DFT results

We ran PBEsol on PtNiGe in I-4m2 (remark: doubtful: it includes the strain energy of another functional's geometry) and found that its heat of formation is -0.30 eV per atom.

We ran PBEsol on NbV3O8 in Cmmm and found that its heat of formation is -2.53 eV per atom.

When HfTe2 (hafnium(IV) telluride) in P-3m1 is calculated with PBEsol (remark: doubtful), the mean magnitude of the group velocity on the Fermi surface is 5.214 10⁵ m/s.

We ran PET-OMat-S (machine-learned potential) on CaHgFe4O8 in R3m and found that its elastic stiffness coefficient c44 is 44.50 GPa, its Hill-averaged Poisson ratio is 0.320, its longitudinal wave velocity of the polycrystalline aggregate is 5.827 km s⁻¹, its polycrystalline shear wave velocity is 2.996 km s⁻¹ and its θ_D from elastic constants is 430.0 K.

We ran PBE on MgCdCo4O6 in Cm (remark: not the ground state) and found that its volume per atom is 12.7 A^3/atom.

We ran PBEsol on TiVO4 in Pnc2 (ε_biax = -2.4% in the (100) plane) and found that its net magnetic moment μ is 0.17 μ_B/atom.

When Rb2Fe2Ge2O7 in Cm is calculated with r2SCAN, the net magnetic moment μ is 0.62 μ_B/atom.

When Ti2Ga2SnGe in P4mm (-3.6% biaxial strain in the (001) plane) is calculated with MACE-MPA-0 (machine-learned potential), the volume per atom is 17.1 A^3/atom.